Calculated properties

Task: estimate the HSE06 result for an Al dopant on a Ge site (Al_Ge) in tetragonal GeO2 (charge 0, spin 1/2, about Cs symmetry, nucleus: Ge with 6 O at 1.83 to 1.98 Å, 1.98 Å from the atom with the most spin) (remark: the isotropic part lacks core polarization).
Answer: principal ⁷³Ge hyperfine value (smallest in size) 6.22 MHz, principal ⁷³Ge hyperfine value (middle in size) 6.57 MHz and principal ⁷³Ge hyperfine value (largest in size) 7.19 MHz

Q: What does HSE06 give for a Cu dopant on a Si site (Cu_Si) in zinc-blende Si0.5Ge0.5 (an ordered alloy, charge -2, spin 1/2, about Cs symmetry, nucleus: Ge with 1 Cu at 2.32 Å and 3 Si at 2.37 to 2.42 Å, 3.72 Å from the atom with the most spin, mean of 2 alike) (remark: the isotropic part lacks core polarization)?
A: The principal ⁷³Ge hyperfine value (smallest in size) is -23.4 MHz, the principal ⁷³Ge hyperfine value (middle in size) is -24.2 MHz and the principal ⁷³Ge hyperfine value (largest in size) is -33.1 MHz.